First-principles data

At the r²SCAN+rVV10 level, Y8Si3Te3Se (R-3m) shows a Si-site V_zz of 0.47 ×10²¹ V/m², a η_Q(Si) of 0.72, a Te-site V_zz of -4.55 ×10²¹ V/m², a η_Q(Te) of 0.32, a Se-site V_zz of 0.39 ×10²¹ V/m² and a η_Q(Se) of 0.00.

At the r2SCAN level, tetragonal SrRh2GeSi (P4/nmm) shows a Sr-site V_zz of 2.39 ×10²¹ V/m², a η_Q(Sr) of 0.00, an unsigned quadrupole coupling constant (QCC) of Sr of 17.6 MHz, a highest nuclear quadrupole resonance frequency of strontium of 2.94 MHz, a Ge-site V_zz of -7.94 ×10²¹ V/m² and a η_Q(Ge) of 0.00.

According to r2SCAN, hexagonal Th6CoTl2 intermetallic (P-62m) has a Co-site V_zz of 3.53 ×10²¹ V/m², a η_Q(Co) of 0.00, an unsigned quadrupole coupling constant (QCC) of Co of 35.8 MHz, a highest nuclear quadrupole resonance frequency of cobalt of 7.68 MHz, a Tl-site V_zz of 31.4 ×10²¹ V/m² and a η_Q(Tl) of 0.00.

According to r2SCAN, triclinic BaRuO4F (P-1) has a Ba-site V_zz of 15.5 ×10²¹ V/m², a η_Q(Ba) of 0.77, an unsigned quadrupole coupling constant (QCC) of Ba of 88.7 MHz, a highest nuclear quadrupole resonance frequency of barium of 48.5 MHz, a Ru-site V_zz of -9.44 ×10²¹ V/m² and a η_Q(Ru) of 0.25.

At the r²SCAN+rVV10 level, hexagonal Ba4OCl6 (P6_3mc) shows an O-site V_zz of 0.82 ×10²¹ V/m², a η_Q(O) of 0.00, an unsigned quadrupole coupling constant (QCC) of O of 0.507 MHz and a highest nuclear quadrupole resonance frequency of oxygen of 0.152 MHz.

According to r2SCAN, trigonal SrGeSeO6 (P312) has a Sr-site V_zz of -8.08 ×10²¹ V/m², a η_Q(Sr) of 0.00, an unsigned quadrupole coupling constant (QCC) of Sr of 59.6 MHz, a highest nuclear quadrupole resonance frequency of strontium of 9.93 MHz, a Ge-site V_zz of 1.78 ×10²¹ V/m² and a η_Q(Ge) of 0.00.

At the r2SCAN level, orthorhombic ScRhAl intermetallic (Pnma) shows an Al-site V_zz of -1.36 ×10²¹ V/m², a η_Q(Al) of 0.81, an unsigned quadrupole coupling constant (QCC) of Al of 4.81 MHz and a highest nuclear quadrupole resonance frequency of aluminum of 1.31 MHz.

According to r2SCAN, orthorhombic ScRu3Al2 intermetallic (Cmmm) has a Sc-site V_zz of 1.97 ×10²¹ V/m², a η_Q(Sc) of 0.07, an unsigned quadrupole coupling constant (QCC) of Sc of 10.5 MHz, a highest nuclear quadrupole resonance frequency of scandium of 2.25 MHz, an Al-site V_zz of -0.53 ×10²¹ V/m² and a η_Q(Al) of 0.72.